With ωB97M-V/SMD//B3LYP-D4, we obtain for the intermediate in the aqueous oxidation of the Si-H bond of SiH(SiH3)2-H (a cluster model of silicon) by H2O2 (6 further explicit waters, etchant at 1 mol/L, multistep oxidation; at this point: adduct) a Si-H WBO (bond to leaving group) of 0.79, an intrinsic atomic orbital (IAO) charge on the Si center of 0.33 e, a net atomic charge of the leaving H from IAO population analysis of -0.25 e and a Wiberg bond order (WBO) of the new silicon–oxygen bond of 0.25.

Calculations on C2H2 adsorbed on Al-terminated D023-ZrAl3(110) with detailed balance with unit sticking on RPBE//rev-vdW-DF2 (remark: the same calculation in rev-vdW-DF2 missed its lab check on binding energies) yield a log10 of the desorption rate constant in s⁻¹ at 200 °C of -2.1, a log10 of the desorption rate constant in s⁻¹ at 300 °C of 1.2 and a log10 of the desorption rate constant in s⁻¹ at 400 °C of 3.6.

With r2SCAN, we obtain for an O atom (bonded to 4 In; to 3 In and 1 Zn without the defect; 3.39 Å from the defect) at an O vacancy with one H 2.5 Å away (charge -1; as H on metal; the missing O was bonded to 2 In and 2 Zn; the metals nearest to the vacant site are In at 1.6 Å, In at 1.9 Å, In at 2.5 Å, Zn at 2.5 Å and Zn at 2.8 Å) in amorphous In-Ga-Zn-O (In:Ga:Zn = 5:1:6) (remark: such values missed their lab check; a learned potential made the glass; it may ionize in a larger cell; metals trap two of the electrons, and in HSE06 such forms are almost never as stable as charge +1; includes a lasting rearrangement of the glass) a ¹⁷O quadrupolar coupling constant C_Q of -2.54 MHz and an asymmetry parameter η of the electric field gradient tensor of 0.10.

With transition-state theory on rev-vdW-DF2//r²SCAN+rVV10, we obtain for the reaction O-SiF3* + H2O → O-SiF2(OH)* + HF (co-reactant's ligand exchange; following O-H* + SiF4 → O-SiF3* + HF; the grafted Si is bonded to one O of the surface) on (101) surface of α-cristobalite SiO2 with 4.9 Q³ silanols per nm² (lateral cell size 1.63 nm²) (remark: r2SCAN+rVV10 missed its lab check on barriers; a higher saddle may lie on the way; the products lie above the transition state) a log10 of the number of barrier crossings per second per free site from the gas at 1 Torr and 100 °C of 0.5, a log10 of the number of barrier crossings per second per free site from the gas at 1 Torr and 200 °C of 0.4, a log10 of the number of barrier crossings per second per free site from the gas at 1 Torr and 300 °C of 0.4, a log10 of the number of barrier crossings per second per free site from the gas at 1 Torr and 400 °C of 0.4, a log10 of the first-order rate constant in s⁻¹ for barrier crossing from the adsorbed state at 100 °C of 3.0 and a log10 of the first-order rate constant in s⁻¹ for barrier crossing from the adsorbed state at 200 °C of 4.7.

Calculations on SiH2I2 + Ga(CH3)3 → SiHI2CH3 + GaH(CH3)2 (gas-phase ligand exchange) with transition-state theory with Eckart tunneling on r²SCAN-D4//ωB97X-D3(BJ) (remark: not checked against measurements) yield a log10 rate constant (cm3 molecule-1 s-1, 100 °C, high-P limit) of -25.8, a log10 rate constant (cm3 molecule-1 s-1, 200 °C, high-P limit) of -23.6, a log10 rate constant (cm3 molecule-1 s-1, 300 °C, high-P limit) of -22.2 and a log10 rate constant (cm3 molecule-1 s-1, 400 °C, high-P limit) of -21.1.

With r²SCAN on HSE06 geometries, we obtain for Zr at the Al position adjacent to Zn at the Al position (Zr_Al–Zn_Al) in aluminum nitride (charge -1, spin 1/2, about Cs symmetry, nucleus: Zn with 4 N at 1.99 to 2.06 Å, part of the defect, 2.87 Å from the atom with the most spin) a net spin within the atom's Voronoi cell of 0.018 electrons.

With harmonic transition-state theory on optB88-vdW//rev-vdW-DF2, we obtain for the reaction NH2NH* → NHNH* + H* on Ir(100) (remark: the same calculation in rev-vdW-DF2 missed its lab check on barriers) a log10(k_1/s⁻¹), forward step, T = 200 °C of 6.8, a log10(k_1/s⁻¹), forward step, T = 300 °C of 7.9, a log10(k_1/s⁻¹), forward step, T = 400 °C of 8.7 and a log10 of the reverse rate coefficient in s⁻¹ per surface site at 300 °C, for unit coverages of the reacting species of -0.3.

With r2SCAN, we obtain for an In atom (bonded to 7 O; 3.98 Å from the defect) at an O vacancy holding one H (charge -1; as H on metal; the missing O was bonded to 2 In and 2 Zn; nearest metals Zn at 1.9 Å, In at 2.2 Å, In at 2.3 Å, Zn at 2.3 Å and Zn at 3.0 Å) in amorphous In-Ga-Zn-O (In:Ga:Zn = 3:1:1) (remark: not checked against measurements; a learned potential made the glass; it may ionize in a larger cell; metals trap two of the electrons, and in HSE06 such forms are almost never as stable as charge +1; without the cell's charged background, about 0.2 eV higher per unit of positive charge; with the core hole its sign may differ) an initial-state ΔBE(In 1s) vs. the In mean in the defect-free film of 0.26 eV and an initial-state In 1s core-level binding energy shift relative to the same atom in the defect-free structure of 0.02 eV.

With r²SCAN+rVV10//rev-vdW-DF2, we obtain for the reaction Rh(EtCp)(cod)* → Rh(cyclo[CCH2CH2CHCHCH2CH2CH])(EtCp)* + H* on Rh(211) precovered with 7.9 O per nm² (1.78 nm² cell, cod: 1,5-cyclooctadiene) (remark: the same calculation in rev-vdW-DF2 missed its lab check on clean surfaces' barriers; the layer rearranges into a higher form than its reference, and a lower one may exist; the slab's lower magnetic state isn't used; it binds differently on the clean surface) a change in apparent activation energy relative to the clean surface, both measured from the gas phase of 2.12 eV.

Calculations on vacancy-mediated migration of Re in tantalum hemicarbide in P-3m1 (Ta-site substitutional–vacancy pair, vacancy also on the Ta site) with r2SCAN (remark: a structure wasn't relaxed in its final electronic state) yield a m_Re, lowest-energy state of 0 Bohr magnetons, a ground-state relaxation volume of -5.9 Å3 and a shortest Re-C distance in the lowest-energy state of 2.10 Å.

Calculations on the gas-phase oxidative addition CuCp + CH3CH2I → Cu(C2H5)CpI with PW6B95-D3(BJ)//ωB97X-D3(BJ) (remark: the same calculation in ωB97M-V missed its lab check on transition metals' reaction enthalpies; a species has a lower, rearranged form) yield a heat of reaction ΔH at 298 K of -95.6 kJ/mol.

With HSE06 on r²SCAN geometries, we obtain for Ga-site As at a perfect (undissociated) screw dislocation in gallium phosphide in F-43m (Burgers vector 1/2⟨110⟩, line along ⟨110⟩, core structure: glide set, reconstructed with a double period, one defect per 15.4 Å of line) (remark: the same calculation in r2SCAN missed its lab check in Si) a defect–dislocation interaction energy at E_F = E_g/2 above the VBM, attraction counted as positive, charge 0 at the core and +1 in bulk of 1.51 eV, a segregation energy to the dislocation for charge state +2, sign chosen so that positive means attraction of 1.51 eV and a segregation energy to the dislocation for charge state 0, sign chosen so that positive means attraction of 1.58 eV.

Calculations on Ti at the Mg position adjacent to B at the Mg position (Ti_Mg–B_Mg) in magnesium oxide (charge 0, spin 3/2, about C1 symmetry, nucleus: Ti with 6 O at 2.08 to 2.26 Å, part of the defect and with the most spin) with HSE06 (remark: transition-metal guests' couplings missed their lab check; a state with opposed spins is lower; the ground state is unsure; the orbital term is left out, and may be large) yield a ⁴⁷Ti anisotropic hyperfine coupling b (A∥ = a + 2b) of -5.03 MHz.

With transition-state theory on RPBE with PBEsol's prefactor, we obtain for a single Co adatom on Ru(0001) with Pb in a quarter of its top layer (remark: not checked against measurements; the adatom is metastable, as it's lower once it enters or rearranges the surface; the added element's arrangement is assumed; the prefactor is assumed, and may be tenfold off) an adatom-surface atom exchange rate per path at 25 °C of 0.00021 s⁻¹, an adatom-surface atom exchange rate per path at 100 °C of 0.45 s⁻¹, an adatom-surface atom exchange rate per path at 250 °C of 2800 s⁻¹ and an adatom-surface atom exchange rate per path at 400 °C of 350000 s⁻¹.

With HSE06 ΔSCF on r²SCAN+rVV10 geometries, we obtain for a surface O atom (bonded to H and 2 Al, and to Al of the adsorbate; donating 2 H bonds to O; 0.1 Å below the adsorbate-free surface's top heavy atom; one of 2 alike) beside the adsorbed product of the step O-AlH2(NEtMe2)* + H2O → O-AlH(OH)(NEtMe2)* + H2 (earlier: AlH3(NEtMe2) binds at O-H and loses H as H2) on hydroxylated α-Al2O3(0001) (15.3 bridging OH/nm²) (surface concentration Γ = 0.73 nm⁻²) (remark: its lab check passed, but had no case like this; the product may have lower forms) an O 1s binding energy (referenced to the vacuum level of the adsorbate-free surface, calibrated to one measured line) of 535.79 eV and an E_B(O 1s) − E_B(substrate O 1s) of 1.63 eV.

With RPBE//rev-vdW-DF2, we obtain for CHNH* → CNH* + H* on Al/Ru-terminated RuAl(110) (remark: not checked against measurements) a ΔE of reaction with adsorbates at infinite separation of -0.06 eV.